Calculated properties

Crystal	Method	Remark	Energy required to break the bond at T = 0 K [eV]
removal of one bromine atom from an isolated GeHBr molecule to leave GeH	ωB97M-V//ωB97X-D3(BJ)	not checked against measurements	3.37
the gas-phase dissociation TiCl3(OH) → TiCl3 + OH	B2GP-PLYP-D3(BJ)//ωB97X-D3(BJ)	not checked against measurements	4.51
reaction TiCl₂(NH₂)₂(g) → TiCl₂(NH₂)(g) + NH₂(g)	ωB97M-V//ωB97X-D3(BJ)	not checked against measurements	3.27
reaction Fe(C₂H₄)(CO)₃(g) → Fe(CO)₃(g) + C₂H₄(g)	PBE0-D3(BJ)//ωB97X-D3(BJ)	not checked against measurements; a ground state's spin is unsure	1.18